Simulation summary

With r2SCAN+rVV10, we obtain for a single adatom of Cu on Ru(0001) with one quarter of its top-layer sites taken by Sn (remark: not checked against measurements; the slab's magnetism may be an artefact; the added element's arrangement is assumed) a hopping diffusion barrier in the easiest direction of 0.578 eV.
Calculations on a single adatom of Mo on Cu(100) with one quarter of its top-layer sites taken by Ti with RPBE (remark: not checked against measurements; the adatom is metastable, as it's lower once it enters or rearranges the surface; the added element's arrangement is assumed) yield a hopping diffusion barrier in the easiest direction of 0.603 eV and a barrier for exchange with a surface atom of 0.109 eV.
With DFT-PBEsol, we obtain for a single Ru adatom on two layers of pseudomorphic Ta on W(110) (remark: not checked against measurements; the added element's arrangement is assumed) a hopping diffusion barrier in the easiest direction of 0.638 eV.
With RPBE, we obtain for one Ru adatom on strained Mo(110) (ε$_{xx}$ = ε$_{yy}$ = +1.5%) (remark: not checked against measurements) a hopping diffusion barrier in the easiest direction of 0.667 eV.